Calculated properties

silicon (100)-(2×1) surface with one NH2 group and one hydrogen atom per dimer and the groups lined up on one side of the row, band of the bend of SiH bonded to three Si (8 modes per cell), cell area 1.2 nm² / rev-vdW-DF2 (remark: not checked against measurements) / IR band intensity per simulation cell (electric field along the surface normal): 1.4 km/mol
amorphous HfO2 with 6.7 OH/nm², band of the bend of OH bonded to Hf (mixed with the bend of OH bonded to two Hf; the lower in wavenumber of 2 such; one mode per cell), cell area 1.2 nm² / rev-vdW-DF2 (remark: not checked against measurements; one small patch, and a learned potential made the glass) / IR band intensity per simulation cell (electric field along the surface normal): 6.7 km/mol
(101) surface of α-cristobalite SiO2 with 4.9 Q³ silanols/nm², band of the umbrella of SiH3 bonded to O (mixed with the Si-O stretch of O bonded to Hf and Si; antisymmetric Hf-O stretch of O bonded to Hf and Si; the higher in wavenumber of 2 such; one mode per cell) at the reacting site after the step Hf-O-H* + SiH3(NiPr2) → Hf-O-SiH3* + HNiPr2 (earlier: HfCl4 binds at O-H and loses Cl as HCl, then H2O replaces the grafted group's Cl with OH, releasing HCl (three times)), cell area 1.6 nm² / rev-vdW-DF2 (remark: not checked against measurements; the product may have lower forms) / IR band intensity per simulation cell (electric field along the surface normal): 340 km/mol
β-Si3N4(0001) with 6.0 NH2 and 6.0 NH per nm², band of the bend of NH bonded to two Si (2 modes per cell) at the reacting site before the step Mo(CO)6 → Mo(CO)5* + CO, 1.5 nm² cell / PBEsol (remark: not checked against measurements) / IR band intensity per simulation cell (electric field along the surface normal): 17 km/mol
hydroxylated α-Al2O3(0001), with 15.3 bridging OH per nm², band of the O-H stretch of hydrogen-bonded OH bonded to two Al (one mode per cell) at the reacting site before the step O-H* + SiMe3(NMe2) → O-SiMe3* + HNMe2, 1.4 nm² cell / r2SCAN+rVV10 (remark: not checked against measurements) / IR band intensity per simulation cell (electric field along the surface normal): 0.3 km/mol
Si0.25Ge0.75(001)-(2×1) with all other surface sites capped by H, band of the rock of SiH3 bonded to Si (mixed with the motion of the slab's own bonds; 4 modes per cell) at the reacting site after the step Si2H6(g) → SiH3* + SiH3* (at the two atoms of one dimer (bare Si and bare Si)), cell area 2.5 nm² / PBEsol (remark: not checked against measurements; the product may have lower forms; rough, from few k-points) / IIR per cell (in-plane, x + y): 80 km/mol
H-terminated diamond(111) (one H per surface C atom), band of the bend of CH bonded to three C (mixed with the motion of the slab's own bonds; 32 modes per cell), cell area 0.9 nm² / PBEsol (remark: not checked against measurements) / IR band intensity per simulation cell (electric field along the surface normal): 0.0 km/mol
GaAs(110) passivated with one OH group on every outermost Ga and one H atom on every outermost As, band of the As-H stretch of AsH bonded to three Ga (6 modes per cell), cell area 1.4 nm² / r2SCAN+rVV10 (remark: not checked against measurements) / IR band intensity per simulation cell (electric field along the surface normal): 15 km/mol
GaN(10-10), with one NH2 on each top Ga and one H on each top N, band of the wag of NH2 bonded to Ga (mixed with the rock of NH2 bonded to Ga; 6 modes per cell), 1.0 nm² cell / PBEsol (remark: not checked against measurements) / IR band intensity per simulation cell (electric field along the surface normal): 17 km/mol
H-covered Ge(001)-2×1, with its top layer of Si, band of the twist of SiH2 bonded to two Ge (2 modes per cell) at the reacting site before the step H* + H* → H2(g) (with both atoms from the first of two neighbouring top atoms that aren't dimerised (SiH-H and SiH-H); each site atom also has an outer H), cell area 2.6 nm² / PBEsol (remark: not checked against measurements; rough, from few k-points) / IIR per cell (in-plane, x + y): 58 km/mol
hydroxylated monoclinic ZrO2(-111), with 2.3 terminal OH, 2.3 bridging OH and 2.3 H2O per nm², band of the Zr-O stretch of OH bonded to Zr (3 modes per cell), 1.3 nm² cell / rev-vdW-DF2 (remark: not checked against measurements; less sure, as it couples to atoms that were held) / IR band intensity per simulation cell (electric field along the surface normal): 61 km/mol